First-principles data

We ran PBEsol on the (0 1 0) facet of ordered Mg0.4Cd0.2Zn0.4Te [Imm2] (6.7 Å film) and found that its calculated smallest direct gap is 1.858 eV.

We ran PBE on the (0 1 0) facet of monoclinic Cu2SnS3 (5.7 Å film) (remark: doubtful: the gap is so narrow that the bands may be crossed or inverted) and found that its calculated smallest direct gap is 0.379 eV.

We ran HSE06@PBE on the (0 1 0) facet of Mg2ZnO3 [C2/m] (9.1 Å film) and found that its calculated smallest direct gap is 3.127 eV.

When the (1 0 0) facet of Sr2TiSnO6 [I4/m] (5.7 Å film) is calculated with PBEsol, the calculated smallest direct gap is 3.020 eV.